{"formula": "Co35Mo65 in amorphous form", "case": "melt-quenched, begun with parallel moments", "xc": "PBEsol", "remark": "a learned potential made the glass", "density of states at the Fermi level [states/(eV atom)]": 1.1}
{"formula": "Ru36Si24O40 in amorphous form", "case": "melt-quenched", "xc": "LDA on PBEsol geometries", "remark": "its elements have begun to separate, so it may depend on the cell's size; a learned potential made the glass", "density of states at the Fermi level [states/(eV atom)]": 0.46}
{"formula": "NiAl", "sg": "Pm-3m", "case": "randomly placed Pd atoms on Ni sites, 25.0 per 100 lattice sites, or 50% of the Ni sites", "xc": "LDA on PBEsol geometries", "density of states at the Fermi level [states/(eV atom)]": 0.35}
{"formula": "titanium disilicide (TiSi2)", "sg": "No. 70", "case": "randomly placed S atoms on Si sites, 6.2 per 100 lattice sites, or 9% of the Si sites", "xc": "LDA on PBEsol geometries", "density of states at the Fermi level [states/(eV atom)]": 0.26}
{"formula": "Al3Hf", "sg": "No. 139", "case": "free-standing 0.63 nm diameter [001] nanowire, D022 structure, 16 atoms per repeat, as Al12Hf4", "xc": "r2SCAN", "remark": "partly reconstructed from the ideal cut; magnetic here, unlike the bulk, perhaps spuriously", "density of states at the Fermi level (broadened, with the Fermi level inside its gap) [states/(eV atom)]": 0.0755}
{"formula": "copper (Cu)", "sg": "No. 225", "case": "randomly placed Ar atoms on Cu sites, 2.9 per 100 lattice sites", "xc": "r2SCAN on PBEsol geometries", "remark": "the lattice partly rebuilt itself on relaxing; a cell changed shape, which a film might not allow", "density of states at the Fermi level [states/(eV atom)]": 0.28}
{"formula": "tantalum (Ta)", "sg": "No. 229", "case": "randomly placed Mg atoms on Ta sites, 3.0 per 100 lattice sites", "xc": "r2SCAN on PBEsol geometries", "density of states at the Fermi level [states/(eV atom)]": 1.1}
{"formula": "rhodium silicide (RhSi)", "sg": "No. 62", "case": "free-standing 0.84 nm diameter [001] nanowire, 26 atoms per repeat, as Rh13Si13", "xc": "PBEsol on rescaled r2SCAN geometries", "remark": "partly reconstructed from the ideal cut", "density of states at the Fermi level [states/(eV atom)]": 0.772}
{"formula": "PtAl", "sg": "P213", "case": "free-standing 1.22 nm thick (100) film, 10 atomic layers, both faces Al/Pt-terminated and cut 0.92 Å above the next Al/Pt layer, with 4.2 Cl atoms/nm² adsorbed in an ordered layer on the top face", "xc": "r2SCAN", "density of states at the Fermi level (per atom of the conductor) [states/(eV atom)]": 0.223}
{"formula": "rhenium (Re)", "sg": "No. 194", "case": "free-standing 0.74 nm diameter [2-1-10] nanowire, 8 atoms per repeat", "xc": "PBEsol + non-self-consistent spin-orbit coupling on rescaled r2SCAN geometries", "remark": "partly reconstructed from the ideal cut", "density of states at the Fermi level [states/(eV atom)]": 0.960}
{"formula": "iridium (Ir)", "sg": "No. 225", "case": "randomly placed Cl atoms on Ir sites, 2.9 per 100 lattice sites", "xc": "r2SCAN on PBEsol geometries", "density of states at the Fermi level [states/(eV atom)]": 0.86}
{"formula": "ditantalum nitride (Ta2N)", "sg": "No. 164", "case": "free-standing 1.15 nm diameter [2-1-10] nanowire, 24 atoms per repeat, as Ta16N8", "xc": "RPBE on rescaled r2SCAN geometries", "density of states at the Fermi level [states/(eV atom)]": 0.677}
{"formula": "Al2Sc", "sg": "No. 227", "case": "free-standing 1.19 nm diameter [110] nanowire, 33 atoms per repeat, as Al22Sc11", "xc": "RPBE on rescaled r2SCAN geometries", "density of states at the Fermi level [states/(eV atom)]": 0.745}
{"formula": "nickel (Ni)", "sg": "No. 225", "case": "free-standing 0.47 nm diameter [111] nanowire, 10 atoms per repeat", "xc": "RPBE on rescaled PBEsol geometries", "remark": "a lower magnetic state may have been missed", "density of states at the Fermi level [states/(eV atom)]": 1.36}
{"formula": "TaSi2", "sg": "P6222", "case": "free-standing 2.4 nm thick (0001) film, 11 atomic layers", "xc": "RPBE on rescaled r2SCAN geometries", "density of states at the Fermi level [states/(eV atom)]": 0.571}
{"formula": "molybdenum phosphide (MoP)", "sg": "No. 187", "case": "free-standing 1.12 nm thick (10-10) film, 8 atomic layers, unlike faces with the top one P-terminated, with 9.7 O atoms/nm² adsorbed in an ordered layer on the top face", "xc": "RPBE on rescaled r2SCAN geometries", "density of states at the Fermi level (per atom of the conductor) [states/(eV atom)]": 0.489}
{"formula": "RuAl", "sg": "Pm-3m", "case": "randomly placed Zn atoms on Ru sites, 11.8 per 100 lattice sites, or 24% of the Ru sites", "xc": "r2SCAN on PBEsol geometries", "density of states at the Fermi level [states/(eV atom)]": 0.27}
{"formula": "molybdenum (Mo)", "sg": "No. 229", "case": "randomly placed Rh atoms on Mo sites, 3.0 per 100 lattice sites", "xc": "r2SCAN on PBEsol geometries", "density of states at the Fermi level [states/(eV atom)]": 0.63}
{"formula": "scandium trialuminide (Al3Sc)", "sg": "No. 221", "case": "randomly placed Ta atoms on Sc sites, 5.8 per 100 lattice sites, or 23% of the Sc sites", "xc": "LDA on PBEsol geometries", "density of states at the Fermi level [states/(eV atom)]": 0.35}
{"formula": "Ni2Al3", "sg": "No. 164", "case": "free-standing 1.08 nm diameter [2-1-10] nanowire, 27 atoms per repeat, as Al16Ni11", "xc": "r2SCAN", "density of states at the Fermi level [states/(eV atom)]": 0.431}
{"formula": "nickel monosilicide (NiSi)", "sg": "No. 62", "case": "randomly placed Co atoms on Ni sites, 3.1 per 100 lattice sites, or 6% of the Ni sites", "xc": "r2SCAN on PBEsol geometries", "density of states at the Fermi level [states/(eV atom)]": 0.26}
{"formula": "titanium (Ti)", "sg": "No. 194", "case": "free-standing 0.78 nm diameter [10-10] nanowire, 14 atoms per repeat", "xc": "RPBE on rescaled r2SCAN geometries", "remark": "partly reconstructed from the ideal cut; a lower magnetic state may have been missed; functionals differ widely on its moments", "density of states at the Fermi level [states/(eV atom)]": 2.20}
{"formula": "Al3Ir", "sg": "No. 194", "case": "free-standing 0.39 nm thick (0001) film, 3 atomic layers, both faces Al-terminated and cut 1.32 Å above the next Al/Ir layer", "xc": "r2SCAN", "remark": "magnetic here, unlike the bulk, perhaps spuriously; another spin state competes", "density of states at the Fermi level [states/(eV atom)]": 1.37}
{"formula": "zirconium nitride (ZrN)", "sg": "No. 225", "case": "free-standing 0.45 nm diameter [100] nanowire, 6 atoms per repeat, as Zr3N3", "xc": "r2SCAN", "remark": "magnetic here, unlike the bulk, perhaps spuriously; another spin state competes", "density of states at the Fermi level [states/(eV atom)]": 0.577}
{"formula": "tungsten (W)", "sg": "No. 229", "case": "randomly placed Cl atoms on W sites, 12.0 per 100 lattice sites", "xc": "PBEsol", "remark": "the lattice partly rebuilt itself on relaxing", "density of states at the Fermi level [states/(eV atom)]": 0.50}
{"formula": "Os2Al3", "sg": "I4/mmm", "case": "free-standing 1.18 nm diameter [110] nanowire, 35 atoms per repeat, as Al21Os14", "xc": "r2SCAN", "remark": "partly reconstructed from the ideal cut; magnetic here, unlike the bulk, perhaps spuriously; its moments gain little, and may vanish with more k-points", "density of states at the Fermi level [states/(eV atom)]": 0.339}
{"formula": "Ru72Si18O10 in amorphous form", "case": "melt-quenched", "xc": "LDA on PBEsol geometries", "remark": "its elements have begun to separate, so it may depend on the cell's size; a learned potential made the glass", "density of states at the Fermi level [states/(eV atom)]": 0.82}
{"formula": "rhodium (Rh)", "sg": "No. 225", "case": "randomly placed Nb atoms on Rh sites, 12.0 per 100 lattice sites", "xc": "PBEsol", "density of states at the Fermi level [states/(eV atom)]": 1.1}